{"formula": "ZnAu2(CN)8·8H2O", "sg": "P-1", "case": "holes", "xc": "r2SCAN+SOC", "remark": "The holes are so heavy that they may hop rather than move in bands, which the calculation assumes", "900 K Seebeck coefficient when doped to 1e+18 carriers per cubic centimeter [μV K⁻¹]": 719, "900 K Seebeck coefficient when doped to 1e+19 carriers per cubic centimeter [μV K⁻¹]": 521, "900 K Seebeck coefficient when doped to 1e+20 carriers per cubic centimeter [μV K⁻¹]": 320, "900 K Seebeck coefficient when doped to 1e+21 carriers per cubic centimeter [μV K⁻¹]": 103}
{"formula": "BaGa2SiS6", "sg": "P1, No. 1", "xc": "r²SCAN", "mean Ba on-site force constant [N/m]": 30, "mean Ga on-site force constant [N/m]": 192, "mean Si on-site force constant [N/m]": 316, "mean S on-site force constant [N/m]": 153}
{"formula": "Zn4OF6", "sg": "P42/nmc, No. 137", "case": "electrons in the conduction band", "xc": "r2SCAN+SOC", "600 K Seebeck coefficient when doped to 1e+18 carriers per cubic centimeter [μV K⁻¹]": -466, "600 K Seebeck coefficient when doped to 1e+19 carriers per cubic centimeter [μV K⁻¹]": -272, "600 K Seebeck coefficient when doped to 1e+20 carriers per cubic centimeter [μV K⁻¹]": -105}
{"formula": "CuTaO3", "sg": "C2/m, No. 12", "case": "electrons in the conduction band", "xc": "r2SCAN+SOC", "600 K Seebeck coefficient when doped to 1e+18 carriers per cubic centimeter [μV K⁻¹]": -768, "600 K Seebeck coefficient when doped to 1e+19 carriers per cubic centimeter [μV K⁻¹]": -570, "600 K Seebeck coefficient when doped to 1e+20 carriers per cubic centimeter [μV K⁻¹]": -371, "600 K Seebeck coefficient when doped to 1e+21 carriers per cubic centimeter [μV K⁻¹]": -166}
{"formula": "cubic perovskite CsMgF3", "xc": "r²SCAN", "vibrational contribution to the free energy at 50 K [meV atom⁻¹]": 42, "vibrational contribution to the free energy at 100 K [meV atom⁻¹]": 40, "vibrational contribution to the free energy at 200 K [meV atom⁻¹]": 26, "vibrational contribution to the free energy at 298 K [meV atom⁻¹]": 3, "vibrational contribution to the free energy at 600 K [meV atom⁻¹]": -109, "vibrational contribution to the free energy at 1000 K [meV atom⁻¹]": -315}
{"formula": "Cu2HgSnTe3Se", "sg": "Cm, No. 8", "xc": "r2SCAN+rVV10", "centroid of the phonon DOS [cm⁻¹]": 115, "Debye temp. (from avg. phonon frequency) [K]": 221, "largest phonon DOS gap [cm⁻¹]": 17, "zero-point energy (ZPE) [meV atom⁻¹]": 21.4, "constant-volume specific heat capacity at 298 K [J/g·K]": 0.213}
{"formula": "ordered MgSe0.5S0.5", "sg": "R-3m, No. 166", "xc": "r²SCAN", "frequency-pressure slope of the highest phonon mode [cm-1/GPa]": 4.5, "γi of the highest-frequency mode": 0.93, "min. Grüneisen γ (modes ≥ 50 cm-1)": 0.93, "bulk modulus [GPa]": 72}
{"formula": "tetragonal BiOI", "sg": "P4/nmm, No. 129", "xc": "r2SCAN+SOC", "thermoelectric power of the undoped crystal parallel to the a axis at 900 K [μV K⁻¹]": -472, "Seebeck coefficient Sc of the undoped material at 900 K [μV K⁻¹]": 533}
{"formula": "ordered Ba0.5Ca0.5TiO3", "sg": "Amm2, No. 38", "xc": "r²SCAN", "static relative permittivity": 31.7}
{"formula": "ordered Hf0.5Ti0.5O2", "sg": "P1, No. 1", "case": "valence-band holes", "xc": "r2SCAN+SOC", "(PF/τ)_max (300 K) [×10¹⁰ W/(m K² s)]": 11, "(PF/τ)_max (600 K) [×10¹⁰ W/(m K² s)]": 23, "(PF/τ)_max (900 K) [×10¹⁰ W/(m K² s)]": 29}
{"formula": "ordered In0.5Ga1.5O3", "sg": "P-1, No. 2", "case": "at T = 300 K", "xc": "r²SCAN", "cubic-to-harmonic force ratio in percent at classical thermal displacements": 15, "four-phonon share of heat-carrying phonon scattering in per cent": 4, "coherence contribution to lattice thermal conductivity in percent": 4}
{"formula": "Sr5Si2P6", "sg": "Pbam", "case": "at 600 K", "xc": "r2SCAN+rVV10", "a-axis phonon thermal conductivity κph [W/m·K]": 1.3, "b-axis lattice thermal conductivity [W/m·K]": 1.1, "LTC along the c-axis [W/m·K]": 2.7}
{"formula": "HfZrTiPd4As4", "sg": "Pm", "case": "at 600 K", "xc": "r²SCAN", "frequency at which the normalised accumulated lattice thermal conductivity reaches 50% [cm⁻¹]": 41, "frequency at which the normalised accumulated lattice thermal conductivity reaches 90% [cm⁻¹]": 75}
{"formula": "Y4PdAl", "sg": "F-43m, No. 216", "xc": "r²SCAN", "ħω_max [meV]": 27}
{"formula": "FeW3(PO4)6", "sg": "P1", "xc": "r2SCAN+U and HSE06", "band center of the strongest IR absorption [cm⁻¹]": 873, "infrared intensity IIR of the strongest IR-active phonon [km/mol]": 4015, "infrared intensity sum [km/mol]": 48455, "frequency of the highest polar LO mode [cm⁻¹]": 1291}
{"formula": "Rb2LuScS4", "sg": "P-3m1, No. 164", "xc": "r2SCAN+rVV10", "1D u_rms(Rb) at 298 K [Å]": 0.115, "1D u_rms(Lu) at 298 K [Å]": 0.080, "1D u_rms(Sc) at 298 K [Å]": 0.088, "1D u_rms(S) at 298 K [Å]": 0.086}
{"formula": "AgZnInSe3", "sg": "Cm, No. 8", "xc": "r2SCAN+rVV10 and r2SCAN", "remark": "signs depend on the cell's orientation", "piezoelectric coefficient e31 [C m⁻²]": -0.07, "piezoelectric coefficient e32 [C m⁻²]": 0.11, "piezoelectric coefficient e33 [C m⁻²]": -0.10, "piezoelectric coefficient e35 [C m⁻²]": -0.11}
{"formula": "LuPtIn", "sg": "P-62m, No. 189", "xc": "r²SCAN", "Fermi-surface rms of the electron group velocity [×10⁶ m/s]": 0.45, "logarithmic moment ωln of the Eliashberg function [meV]": 9.7, "Allen–Dynes root-mean-square phonon frequency ω2 [meV]": 12, "λ⟨ω²⟩ [meV²]": 68, "λ-weighted median phonon energy [meV]": 10, "ħω_max [meV]": 24}
{"formula": "LaScGeO5", "sg": "C2/c, No. 15", "xc": "r²SCAN", "remark": "without LO-TO splitting", "highest Γ-point phonon frequency [cm⁻¹]": 790}
{"formula": "Ag2CdSiSe3S", "sg": "Cm, No. 8", "xc": "r2SCAN+rVV10", "E_above_hull [meV atom⁻¹]": 43, "cohesive energy Ec [eV/atom]": 3.40, "ρ_calc [g cm⁻³]": 5.33}
{"formula": "Sb2TeS2", "sg": "R3m, No. 160", "xc": "r2SCAN+rVV10 and r2SCAN", "remark": "signs depend on the cell's orientation", "piezoelectric constant d15 [pC/N]": -134, "piezoelectric constant d22 [pC/N]": 88.3, "piezoelectric constant d31 [pC/N]": 1.5, "piezoelectric constant d33 [pC/N]": -20.6}
{"formula": "Pb9TiO11", "sg": "P4", "case": "electrons", "xc": "HSE06+SOC", "900 K Seebeck coefficient when doped to 1e+18 carriers per cubic centimeter [μV K⁻¹]": -593, "900 K Seebeck coefficient when doped to 1e+19 carriers per cubic centimeter [μV K⁻¹]": -396, "900 K Seebeck coefficient when doped to 1e+20 carriers per cubic centimeter [μV K⁻¹]": -211, "900 K Seebeck coefficient when doped to 1e+21 carriers per cubic centimeter [μV K⁻¹]": -77}
{"formula": "ordered Sn0.8Ge0.2Se", "sg": "I4, No. 79", "xc": "r2SCAN+SOC", "remark": "The undoped crystal's own electrons and holes change the coefficient by 10 μV/K or more up to 10¹⁹ per cm³ at 600 K and up to 10²⁰ at 900 K, and the second set's often at heavier doping and lower temperature too. Those values hang on the gap, and on giving electrons and holes the same relaxation time. r2SCAN usually makes a gap too narrow. HSE06 gives these bands a gap of 0.34 eV", "undoped electrical conductivity over relaxation time at 300 K [×10¹⁸ per Ω m s]": 0.029, "undoped electrical conductivity over relaxation time at 600 K [×10¹⁸ per Ω m s]": 1.0, "undoped electrical conductivity over relaxation time at 900 K [×10¹⁸ per Ω m s]": 4.3}
{"formula": "ordered AgAlTe1.5Se0.5", "sg": "C2, No. 5", "xc": "r²SCAN", "explicit (electron-phonon) part of the temperature derivative of the energy gap at 300 K [meV/K]": -0.20, "constant-volume zero-point band-gap renormalisation [meV]": -45, "electron-phonon renormalization of the band gap at 300 K (fixed lattice) [meV]": -83}